AgAuBaGeS$_{4}$ (C2) by r²SCAN+rVV10 -> silver phonon band centre 78 cm⁻¹, barium phonon band centre 76 cm⁻¹, gold phonon band centre 73 cm⁻¹, germanium phonon band centre 208 cm⁻¹, sulfur phonon band centre 243 cm⁻¹
orthorhombic CoMnSi by PBEsol -> spin-resolved plasma frequency (majority channel) 1.8 eV, density of states at the Fermi energy in the majority spin channel 0.28 per eV per atom, majority-spin electron–phonon coupling constant λ 0.20, transport EPC parameter in the majority spin channel 0.20, minority-spin plasma energy 1.6 eV, minority-spin density of states at the Fermi level 0.59 per eV per atom
ScMg$_{2}$Rh$_{3}$ intermetallic (P-3m1) by r²SCAN -> critical temperature T$_{c}$ (Coulomb pseudopotential μ* = 0.10) 0.00 K, critical temperature T$_{c}$ (Coulomb pseudopotential μ* = 0.16) 0.00 K
CaLa$_{2}$S$_{4}$ (calcium lanthanum sulfide) (I-42d), temp. 300 K by r²SCAN -> median free path ℓ of the phonons that carry heat 20 nm, median v$_{g}$ (heat carriers) 2.5 km s⁻¹, median relaxation time of heat-carrying phonons 7.2 ps